We ran PBEsol on a (110) film of MgSc3Ir2 (about 9 Å thick (on the ordered crystal's own axes), with Pt for the outermost Ir) and found that its mean distance to the closest neighbouring atom is 2.740 Å, its height difference Δz between the highest and lowest atoms is 7.033 Å and its dNN between a substituted site and the rest of the film is 2.644 Å.
When the (010) surface of FeSbSe (P21/c) (6.0 Å film) is calculated with r²SCAN, the mean distance to the closest neighbouring atom is 2.366 Å, the geometric slab thickness excluding atomic radii is 4.849 Å and the minimum nearest-neighbour distance is 2.270 Å.
We ran r²SCAN on a Ga1 Ni2 Sc3(110) slab (P4/mmm) (6.7 Å thin film) and found that its mean distance to the closest neighbouring atom is 2.662 Å, its geometric slab thickness excluding atomic radii is 4.699 Å and its minimum nearest-neighbour distance is 2.492 Å.
When a Mg2 Pt1(101) slab (I4/mcm) (18.9 Å thin film) is calculated with r²SCAN, the mean distance to the closest neighbouring atom is 2.669 Å, the geometric slab thickness excluding atomic radii is 17.34 Å and the minimum nearest-neighbour distance is 2.579 Å.
We ran r²SCAN on a Cd2 Se1 Te1(100) slab (P4/nmm) (8.3 Å thin film) and found that its mean distance to the closest neighbouring atom is 2.644 Å, its geometric slab thickness excluding atomic radii is 8.233 Å and its minimum nearest-neighbour distance is 2.579 Å.
When the (010) surface of YTaN2 (Pnma) (8.0 Å film) is calculated with r²SCAN, the mean distance to the closest neighbouring atom is 2.109 Å, the geometric slab thickness excluding atomic radii is 6.538 Å and the minimum nearest-neighbour distance is 1.984 Å.
When the (11-20) surface of MgSc2N (P63/mmc) (8.0 Å film) is calculated with r²SCAN, the mean distance to the closest neighbouring atom is 2.363 Å, the geometric slab thickness excluding atomic radii is 6.471 Å and the minimum nearest-neighbour distance is 2.025 Å.
We ran r²SCAN on an Ag4 Cu1 Mg5(110) slab (P4/mmm) (9.1 Å thin film) and found that its mean distance to the closest neighbouring atom is 2.760 Å, its geometric slab thickness excluding atomic radii is 7.064 Å and its minimum nearest-neighbour distance is 2.601 Å.
We ran PBEsol on a (001)-cut slab of Ba4 In1 O1 (thickness: approx. 9 Å, indexing: ordered cell, substitution: Pb for outermost Ba) and found that its mean distance to the closest neighbouring atom is 2.630 Å, its height difference Δz between the highest and lowest atoms is 7.373 Å and its dNN between a substituted site and the rest of the film is 3.056 Å.
We ran PBEsol on a rock salt americium phosphide(001) slab (8.4 Å thin film) and found that its mean distance to the closest neighbouring atom is 2.785 Å, its geometric slab thickness excluding atomic radii is 5.574 Å and its minimum nearest-neighbour distance is 2.783 Å.
When the (10-10) surface of Zr3Co2Cu3 (P-62m) (5.7 Å film) is calculated with r²SCAN, the mean distance to the closest neighbouring atom is 2.510 Å, the geometric slab thickness excluding atomic radii is 4.271 Å and the minimum nearest-neighbour distance is 2.476 Å.
When a Cu2 Mg1 Mn1 S4(100) slab (I-42m) (13.3 Å thin film) is calculated with r²SCAN, the mean distance to the closest neighbouring atom is 2.251 Å, the geometric slab thickness excluding atomic radii is 13.72 Å and the minimum nearest-neighbour distance is 2.108 Å.
We ran PBEsol on a (10-10)-cut slab of Cr1 P1 Pd1 (t ≈ 11 Å, outermost Cr atoms replaced with Mn) and found that its mean distance to the closest neighbouring atom is 2.379 Å, its height difference Δz between the highest and lowest atoms is 9.351 Å and its dNN between a substituted site and the rest of the film is 2.381 Å.
When the (100) surface of IrPtNi2Al4 (I4mm) (8.1 Å film) is calculated with r²SCAN, the mean distance to the closest neighbouring atom is 2.494 Å, the geometric slab thickness excluding atomic radii is 6.345 Å and the minimum nearest-neighbour distance is 2.384 Å.
When a sheet of VCl3 (C2/m) (1 layer) is calculated with rVV10, the mean distance to the closest neighbouring atom is 2.389 Å, the height difference Δz between the highest and lowest atoms is 2.881 Å, the unit cell dimension a is 6.058 Å and the lattice parameter b is 10.30 Å.
When a free-standing 2D crystal of In1 Sb1 Se1 (Cm) (2-layer) is calculated with HSE06+D3, the mean distance to the closest neighbouring atom is 2.694 Å, the height difference Δz between the highest and lowest atoms is 11.64 Å and the average layer spacing d_avg is 7.408 Å.
When a free-standing 2D crystal of titanium monofluoride (TiF) (R-3m) (4-layer) is calculated with r2SCAN+D3(BJ), the mean distance to the closest neighbouring atom is 2.092 Å, the height difference Δz between the highest and lowest atoms is 25.20 Å and the average layer spacing d_avg is 6.871 Å.
When a Cd1 Mg2 S2 Se1(010) slab (Cmc21) (7.1 Å thin film) is calculated with HSE06, the mean distance to the closest neighbouring atom is 2.417 Å, the geometric slab thickness excluding atomic radii is 5.229 Å and the minimum nearest-neighbour distance is 2.332 Å.
When a Ga2 O6 Sr3(101) slab (I4/mmm) (7.6 Å thin film) is calculated with HSE06, the mean distance to the closest neighbouring atom is 2.060 Å, the geometric slab thickness excluding atomic radii is 7.186 Å and the minimum nearest-neighbour distance is 1.821 Å.
We ran r²SCAN on an Au1 Ni2 Sn4(11-20) slab (R-3m) (10.5 Å thin film) and found that its mean distance to the closest neighbouring atom is 2.588 Å, its geometric slab thickness excluding atomic radii is 8.807 Å and its minimum nearest-neighbour distance is 2.508 Å.
We ran r²SCAN on a 2H-gold(11-20) slab (5.7 Å thin film) and found that its mean distance to the closest neighbouring atom is 2.691 Å, its geometric slab thickness excluding atomic radii is 3.922 Å and its minimum nearest-neighbour distance is 2.691 Å.
We ran HSE06 on the (11-20) surface of Tl3OAt (P63/mmc) (10.8 Å film) and found that its mean distance to the closest neighbouring atom is 2.752 Å, its geometric slab thickness excluding atomic radii is 10.59 Å and its minimum nearest-neighbour distance is 2.486 Å.
We ran r²SCAN on the (11-20) surface of BaSrO2 (P-6m2) (5.5 Å film) and found that its mean distance to the closest neighbouring atom is 2.406 Å, its geometric slab thickness excluding atomic radii is 3.933 Å and its minimum nearest-neighbour distance is 2.352 Å.
We ran r²SCAN on the (110) surface of Ag9Cu (Pmmm) (9.3 Å film) and found that its mean distance to the closest neighbouring atom is 2.798 Å, its geometric slab thickness excluding atomic radii is 7.037 Å and its minimum nearest-neighbour distance is 2.592 Å.
We ran rVV10 on a sheet of Sn2ZrF8 (C2/m) (2 layers) and found that its mean distance to the closest neighbouring atom is 2.079 Å, its height difference Δz between the highest and lowest atoms is 8.001 Å and its average layer spacing d_avg is 4.960 Å.
We ran PBEsol on the (101) surface of CaLaCo4As4 (P4/mmm) (3.7 Å film) and found that its mean distance to the closest neighbouring atom is 2.373 Å, its geometric slab thickness excluding atomic radii is 3.862 Å and its minimum nearest-neighbour distance is 2.247 Å.
When a Cd3 Mg2 Se2 Te3(100) slab (Imm2) (4.5 Å thin film) is calculated with HSE06, the mean distance to the closest neighbouring atom is 2.638 Å, the geometric slab thickness excluding atomic radii is 2.989 Å and the minimum nearest-neighbour distance is 2.555 Å.
We ran r²SCAN on the (11-20) surface of PtPdSi4 (R-3m) (8.2 Å film) and found that its mean distance to the closest neighbouring atom is 2.461 Å, its geometric slab thickness excluding atomic radii is 6.202 Å and its minimum nearest-neighbour distance is 2.395 Å.
We ran PBEsol on the (0001) surface of MnPt2Ni9 (P-3m1) (12.4 Å film) and found that its mean distance to the closest neighbouring atom is 2.486 Å, its geometric slab thickness excluding atomic radii is 10.31 Å and its minimum nearest-neighbour distance is 2.464 Å.
When the (11-20) surface of CoAgAl2 (P-3m1) (8.5 Å film) is calculated with r²SCAN, the mean distance to the closest neighbouring atom is 2.453 Å, the geometric slab thickness excluding atomic radii is 7.258 Å and the minimum nearest-neighbour distance is 2.308 Å.
We ran HSE06 on an As1 I5 Pb4(100) slab (C2/m) (9.6 Å thin film) and found that its mean distance to the closest neighbouring atom is 3.116 Å, its geometric slab thickness excluding atomic radii is 6.465 Å and its minimum nearest-neighbour distance is 2.897 Å.
When an Al1 As3 In2(110) slab (Cmc21) (8.2 Å thin film) is calculated with HSE06, the mean distance to the closest neighbouring atom is 2.498 Å, the geometric slab thickness excluding atomic radii is 7.824 Å and the minimum nearest-neighbour distance is 2.405 Å.